Computed values

(110) tetragonal Mn12Ge5 surface (I4/m, #87) by r²SCAN => work function 4.13 eV
(010) orthorhombic Ca2Zn3Sn6 surface (Cmcm, #63) by r²SCAN => work function 4.34 eV
tetragonal MgGa (I41/a, #88) by GGA-PBEsol => theoretical band gap 0.00 eV
monoclinic Ti5MoN6 (C2/m, #12) by r²SCAN => bulk modulus 307 GPa
BaCa2MgSi2O8 (P-3) by derived from diffusion Monte Carlo on cohesion (with LDA's fixed nodes) and from the RPA on formation and cohesion (on r²SCAN's orbitals) => shortfall of the RPA's cohesive energy 0.24 eV per atom
ScTi3N4 (Cmmm) by r²SCAN+DMFT at 600 K, paramagnetic => mass enhancement by DMFT 1.18, electronic heat capacity coefficient γ by DMFT, per formula unit 8.2 mJ/(mol K²), instantaneous local moment by DMFT 1.409 μB, lasting local moment by DMFT 0.11 μB, paramagnet's gap by DMFT 0.0 eV
orthorhombic ReCoBe (Imma, #74) by r²SCAN => density 13.31 g/cm³, energy above competing phases 43 meV/atom, cohesive energy 5.56 eV/atom, states at Fermi level 0.70 per eV per atom
NiAs-type MnSb (P63/mmc, #194) by r²SCAN => net magnetic moment 1.86 μB/atom; vs experiment: saturation moment per atom = 1.76 μB (extrapolated to 0 K)
double perovskite Ba2MnWO6 (Fm-3m, #225) by r²SCAN+U => bulk modulus 135 GPa
cubic ZnCoFe4O8 (F-43m, #216) by r²SCAN+U => shear modulus 74 GPa, Young's modulus 195 GPa; vs experiment: Co0.5Zn0.5Fe2O4 (alloy, Fd-3m): Young's modulus = 164 GPa (polycrystal, sintered, measured density 5.19 g/cm3)
cubic Ni4TiGeO8 (F-43m, #216) by r²SCAN => net magnetic moment 0.00 μB/atom
tetragonal Ag2CdSiTe4 (I-42m, #121) by G₀W₀@r²SCAN => least direct gap by G0W0 from r2SCAN 1.19 eV, excess of the least direct gap over the band gap by G0W0 from r2SCAN 0.00 eV
orthorhombic Cu3TaTe2Se2 (Cmm2, #35) by HSE06 with spin-orbit coupling => theoretical band gap 1.73 eV
monoclinic BaMnSe3 (C2/c, #15) by HSE => theoretical band gap 0.18 eV
monoclinic Sc2Se2S (C2/m, #12) by GLLB-SC => theoretical excess of the least direct gap over the band gap in GLLB-SC 0.75 eV
(011) monoclinic InTeS surface (P21/c, #14) by r²SCAN+rVV10 (remark: perhaps lowered by a distortion) => surface energy 0.41 J/m2
orthorhombic Na2PtS2 (Cmc21, #36) by HSE06+D3 => net magnetic moment 0.00 μB/atom
MnFeB3 (Cmcm), u: 7.0, double counting: fixed, bands: r2scan, kelvin: 600 by r²SCAN+DMFT at 600 K with U = 7 eV and a fixed double counting => magnetic ions' share of the states at the poorer edge of the gap by DMFT, taken as 0 if there is no gap or a wide band sets it 0.00 %
orthorhombic La2MoO6 (P212121, #19) by G₀W₀@r²SCAN => theoretical excess of the least direct gap over the band gap by G0W0, before the exciton 0.00 eV
orthorhombic HfMoMn (Imma, #74) by r²SCAN => formation energy -0.14 eV/atom
B20 CoGe by r²SCAN => formation energy -0.02 eV/atom
(111) cubic W3Mo surface (Fm-3m, #225) by r²SCAN => surface energy 3.63 J/m2
ScGaO3 (P63/mmc) by r²SCAN => volume 11.0 Å³/atom
cubic Li2PtH6 (Fm-3m, #225) by r²SCAN => shear modulus 25 GPa, Young's modulus 61 GPa